DFT results

Q: What does r²SCAN+rVV10 give for a loss peak (mostly the O-H stretch of hydrogen-bonded OH bonded to Si) in the infrared difference spectrum (after less before, reacting groups only, field normal to the surface, 20 cm-1 line width) of the step O-Hf(C5H5)2Cl* + H2O → O-Hf(C5H5)2(OH)* + HCl (earlier: HfCp2Cl2 binds at O-H and loses Cl as HCl) on α-cristobalite SiO₂(101) slab bearing 4.9 single silanols (≡Si-OH) per square nanometer of surface (cell area 1.6 nm²) (remark: such values missed their lab check in r2SCAN+rVV10; the product may have lower forms)?
A: The harmonic wavenumber is 3558 cm^-1.